DFT results

Calculations on BaCrFeAs₂ (I-4m2, No. 119) with DFT (PBE) yield a formation energy of -0.55 eV per atom.
Experimentally, MgCO3 (R-3c) has a density of 2.96 g/cm³ (hexagonal, 293 K) and a cohesive energy of 2707.7 kJ/mol (298.15 K, atomisation enthalpy at 298 K). With DFT (r2SCAN), we obtain for magnesite (MgCO3) (R-3c) a density of 3.02 g/cm³, an energy above competing phases of -150 meV/atom and a cohesive energy of 5.78 eV/atom.
With r2SCAN+rVV10, we obtain for Cs₃Zr₂Cl₉ (P6₃/mmc, No. 194) a volume of 29.5 Å³ per atom.
With hybrid DFT (HSE06), we obtain for ordered HfI₀.₅Cl₂.₅ (Amm2, No. 38) a calculated band gap of 0.71 eV.
Calculations on Zr₂As (P6₃/mmc, No. 194) with DFT (r2SCAN) yield a volume of 19.3 Å³ per atom.
Calculations on MgNb2O4 (Pnnm) with DFT (r2SCAN) yield a bulk modulus of 178 GPa.
Calculations on CrTi₂O₅ (Pmma, No. 51) with r2SCAN+U yield a formation energy of -2.88 eV per atom.
With DFT (r2SCAN), we obtain for NaGaH4 (Cmcm) a shear modulus of 8 GPa and a Young's modulus of 19 GPa.
With hybrid DFT (HSE06), we obtain for CaSn₂P₂ (P6₃/mmc, No. 194) a calculated band gap of 0.65 eV.
With r2SCAN+U, we obtain for Cs₂TiVBr₆ (P-3m1, No. 164) a formation energy of -1.67 eV per atom.
Calculations on Rb2NiPdF6 (P4/mmm) with hybrid DFT (HSE06) yield a largest atomic moment of 1.74 μB and a magnetisation of 0.00 T.
With DFT (PBE), we obtain for Cs₂NaEuBr₆ (Fm-3m, No. 225) a formation energy of -1.73 eV per atom.
With r2SCAN+D3, we obtain for BaZn2BiAs (Pnma) a density of 7.09 g/cm³, an energy above competing phases of 11 meV/atom and a states at Fermi level of 0.01 per eV per atom.
With r2SCAN, from the Fermi surface, we obtain for Sc6Ta3N7 (R-3m) a mean plasma frequency of 2.48 eV.
Calculations on CsTh₂Se₆ (Immm, No. 71) with r2SCAN+rVV10 yield a net magnetic moment of 0.00 μB per atom.
With DFT (r2SCAN), we obtain for FeO(OH) (P2₁3, No. 198) a net magnetic moment of 0.00 μB per atom.
With DFT (r2SCAN), we obtain for Ba₂YbReO₆ (Fm-3m, No. 225) a volume of 14.5 Å³ per atom.
Calculations on LuHfNbO₆ (P-1, No. 2) with DFT (r2SCAN) yield a volume of 11.6 Å³ per atom.
With HSEsol, we obtain for CsTlSn2Se6 (P-31m) a calculated band gap of 1.30 eV.
With DFT (r2SCAN), we obtain for Mn₃Fe₂O₈ (C2/m, No. 12) a volume of 11.3 Å³ per atom.
Calculations on BeZr6Cl12 (R-3) with hybrid DFT (HSE06) yield a calculated least direct gap of 1.66 eV.
With DFT (r2SCAN), we obtain for Cr₂SiB₂ (P6₃/mmc, No. 194) a volume of 9.7 Å³ per atom.
With DFT (r2SCAN), we obtain for Na₂Pd(SeO₄)₂ (P-1, No. 2) a density of 3.76 g/cm³, an energy above competing phases of 11 meV/atom and a cohesive energy of 3.70 eV/atom.
Calculations on ZrMn₂N (P4/mmm, No. 123) with r2SCAN+rVV10 yield a net magnetic moment of 0.15 μB per atom.
Calculations on AgHg₂AuO₄ (P-1, No. 2) (start: r²SCAN) with G0W0@r2SCAN yield a least direct gap by G0W0 from r2SCAN of 1.72 eV and an excess of the least direct gap over the band gap by G0W0 from r2SCAN of 0.00 eV.
With r2SCAN+rVV10, we obtain for BiCdO₂I (C2/m, No. 12) a density of 7.31 g/cm³, an energy above competing phases of 8 meV/atom and a cohesive energy of 3.39 eV/atom.
Calculations on La₅Sn₃ (I4/mcm, No. 140) (ISPIN = 1) with DFT (PBE) yield a volume of 32.7 Å³ per atom.
Calculations on TiNbCSe (Pnma, No. 62) with DFT (PBE) yield a bulk modulus of 171 GPa.
With hybrid DFT (HSE06), we obtain for Pm₂O₃ (R-3c, No. 167) (remark: 4f levels left out) a calculated band gap of 5.39 eV.
With r2SCAN+rVV10, we obtain for BaPb(CO₃)₂ (R3m, No. 160) a net magnetic moment of 0.00 μB per atom.
Calculations on DyAl₃ (Pm-3m, No. 221) with DFT (r2SCAN) (remark: 4f levels left out) yield a calculated band gap of 0.00 eV.
With r2SCAN+rVV10, we obtain for LiHoS₂ (R-3m, No. 166) a bulk modulus of 55 GPa.